[HSE06] In2O3(001) (bixbyite, Ia-3) with an amorphous Al2O3 overlayer, O atom (bonded to 1 Al at 1.80 Å and 2 In at 2.08 to 2.14 Å; 2.9 Å from the defect's centre; 0.1 Å into the amorphous Al2O3 from the interface) at an O vacancy with added Cl (charge +1; 2.5 Å into the bixbyite In2O3 from the interface) in a stack (remark: one small model of the interface; includes a wider rearrangement of the stack): IAO-derived net atomic charge q(O) in the ground state = -0.87 e
[HSE06] HfO2/SiO2 on Si(110), O atom (bonded to 3 Hf at 2.00 to 2.20 Å; 2.7 Å from the defect's centre; 4.8 Å into the amorphous HfO2 from the SiO2/HfO2 interface nearest the channel's lower face) at interstitial H (charge -1; 3.7 Å into the amorphous HfO2 from the SiO2/HfO2 interface nearest the channel's lower face) in a stack (remark: one small model of the interface; includes a wider rearrangement of the stack): IAO-derived net atomic charge q(O) in the ground state = -0.77 e
[HSE06] amorphous Al2O3 on an amorphous SiO2 substrate, added O atom (bonded to 1 Si at 1.61 Å and 1 Al at 1.75 Å with an angle of 133°; 0.4 Å into the amorphous SiO2 from the interface) at interstitial O (charge 0; 0.4 Å into the amorphous SiO2 from the interface) in a stack (remark: one small model of the interface; includes a wider rearrangement of the stack; atoms move off their sites; a lower structure may be missing): IAO-derived net atomic charge q(O) in the ground state = -0.93 e
[HSE06] amorphous Al2O3 on an amorphous InGaZn4O7 substrate, O atom (bonded to 1 H at 0.97 Å, 2 Zn at 1.99 to 2.05 Å and 1 In at 2.22 Å; bonded to the added H; 6.7 Å into the amorphous InGaZn4O7 from the other interface) at interstitial H (charge +1; 6.9 Å into the amorphous InGaZn4O7 from the interface) in a stack (remark: one small model of the interface; atoms move off their sites): IAO-derived net atomic charge q(O) in the ground state = -0.97 e